DFT results

[r2SCAN] Cs3 Cu2 P2 Rb1 (Pm), -1.2% equibiaxial strain in (100): volume = 32 Å³ per atom
[HSE06] Al1 Mg1 Ru1 (Pmmm): formation energy = -0.4 eV per atom
[PBEsol] CsCdSb (P4/nmm), on the lattice of CsCdAs: lowest optical phonon at the zone centre (negative if imaginary) = 31.84 cm⁻¹
[r2SCAN] Ga1 Ni1 Pd1 Zr1 (F-43m), at the lattice parameters of ZrPdNiSn: theoretical band gap = 0.0 eV
[r2SCAN] Au1 In1 Ni1 Sn1 (P3m1), -0.75% equibiaxial strain in (11-20): electron-phonon coupling constant λ = 0.399, electrons' mean free path at 300 K = 11.95 nm
[LDA] LaCN2I (P21/m): volume = 18 Å³ per atom
[HSE06] C1 Ge8 Si1 (Imm2), -2.4% equibiaxial strain in (001): volume = 20 Å³ per atom
[LDA] C1 Cd2 (Fm-3m): density of states within about 0.4 eV of the Fermi level = 0.129 states/eV per atom, highest zone-centre vibration of the computed cell = 388.3 cm⁻¹
[r2SCAN] Hg1 Na1 S4 Sb1 (I-4), at the lattice parameters of NaHgPS4: mean distance to the nearest neighbour = 2.422 Å, mean distance from the Sb site to its 4 nearest neighbours = 2.345 Å
[HSE06] Ca4 Cd1 S6 Sr1 (C2/m): volume = 23 Å³ per atom
[r²SCAN+SOC] HfZrGe2O8 (Cmmm): hole mass (harmonic mean over directions) = 1.722 m_e
[MS-B86bl] Br6 Cs1 Hg1 In1 (P312): formation energy = -0.9 eV per atom